First-principles data

Formula; Symmetry; Theory; Result
Hf2NiPdCu2Al2; P-4m2; r2SCAN; "mean Bader basin volume (Hf) 13.3 Å³; mean Bader basin volume (Ni) 17.8 Å³; mean Bader basin volume (Pd) 22.1 Å³; mean Bader basin volume (Cu) 16.1 Å³; mean Bader basin volume (Al) 10.1 Å³"
Cd2SnAs4; Pnma; r2SCAN+rVV10; "elastic constant (C44) 22.1 GPa; elastic constant (C55) 23.6 GPa; elastic constant (C66) 12.5 GPa"
PbMgIn2I6; R3; r2SCAN+rVV10; volume 40.8 Å³ per atom
Ho5V2O12; P-1; r2SCAN+U; largest spin moment within a sphere without 4f moments 0.40 μB
C8H14K2O12; P2_1/c; r2SCAN+rVV10; electron effective mass 23.00 electron masses
K2Na2IO6; C2/m; r2SCAN; "mean Bader charge (K) 0.86 e; mean Bader charge (Na) 0.88 e; mean Bader charge (I) 3.64 e; mean Bader charge (O) -1.19 e"
Sc3TaRu4; I4/mmm; r2SCAN; "quadrupole coupling size (Ru) 6.35 MHz; highest NQR line (Ru) 1.85 MHz"
Sc6C2NSe3; C2/m; r2SCAN; "width of hyperbolic range 0.18 eV; mean interband ε2 from 800 to 2500 nm 0.09"
TiNiGe2; P4/nmm; r2SCAN; volume 14.5 Å³ per atom
LaPt2Sb2; P4/nmm; r2SCAN; "colour CIELAB (L*) 76; colour CIELAB (a*) -2; colour CIELAB (b*) 3; colour CIELAB (C*) 4"
Zn3(PO4)2·8H2O; C2/m; r2SCAN+rVV10; "hole density of states mass 8.0 m_e; effective density of valence states at 300 K 5.7e+20 per cm³; distance to the next valence band 0.12 eV"
Sc3RhZn3Ge2; P-62m; r2SCAN; "elastic constant (C11) 167 GPa; elastic constant (C12) 58.7 GPa; elastic constant (C13) 87.7 GPa; elastic constant (C33) 160 GPa; elastic constant (C44) 73.2 GPa"
CrVTe4; C2/m; r2SCAN+rVV10; "electrons per atom (filled shells, Te 5p) 4.3; band centre from the Fermi level (filled shells, Te 5p) -2.58 eV"
SrCuZn; C2/m; r2SCAN; resistivity times mean free path along worst axis 32.1 ×10⁻¹⁶ Ω m²
TiH2Te2; C2/m; r2SCAN+rVV10; calculated band gap with spin-orbit coupling 0.00 eV
RaScAtO6; P312; HSE06; "calculated least direct gap 2.61 eV; calculated band gap with spin-orbit coupling 2.59 eV; calculated least direct gap with spin-orbit coupling 2.59 eV"
Ba2FeNi2N2; Cmce; r2SCAN; "mean Bader charge (Ba) 1.26 e; mean Bader charge (Fe) 0.39 e; mean Bader charge (Ni) 0.03 e; mean Bader charge (N) -1.48 e"
LaNiCuIn2; P4/nmm; r2SCAN; "reflectance (450 nm) 48 %; reflectance (550 nm) 53 %; reflectance (633 nm) 53 %; reflectance (650 nm) 54 %"
Y5RhS4; I4/mmm; r2SCAN; "states at the Fermi level per eV per atom of its element (Y 4d) 0.65; states at the Fermi level per eV per atom of its element (Rh 4d) 0.24; states at the Fermi level per eV per atom of its element (S 3p) 0.058"
Ta5P4; I4/m; r2SCAN; "unscreened plasma energy of free electrons 2.54 eV; least unscreened plasma energy over polarisations 2.16 eV; lowest plasmon 21.20 eV; sunlight absorbed by an opaque piece 47 %; daylight through a 10 nm film 27 %; width of hyperbolic range 0.00 eV"
Ca5Ge2As6; Pbam; r2SCAN; "plasma frequency 0.61 eV; rms Fermi velocity 3.00 ×10⁵ m/s; resistivity times mean free path 475 ×10⁻¹⁶ Ω m²; lowest plasma frequency 0.22 eV; highest plasma frequency 0.84 eV; resistivity times mean free path along best axis 242 ×10⁻¹⁶ Ω m²"
Sc4N2S3; C2/m; r2SCAN; "shear modulus 57.9 GPa; Young's modulus 145 GPa; Poisson ratio 0.26; density 3.22 g/cm³; hydrostatic bulk modulus 98.7 GPa; universal anisotropy index 0.31"
K2PdS8O26; P-1; r2SCAN; "shear modulus 6.5 GPa; Young's modulus 16.9 GPa; Poisson ratio 0.31; density 2.62 g/cm³; hydrostatic bulk modulus 13.4 GPa; universal anisotropy index 2.9"
Cs3As2F9; P-3m1; r2SCAN; electron effective mass 1.20 electron masses